Calculated properties

Calculations on the point defect Zn_Pd in LaPdP (space group P6₃/mmc) (1 in 8) with GGA-PBEsol (remark: doubtful) yield a DOS within ~0.4 eV of E_F of 0.530 states/eV per atom.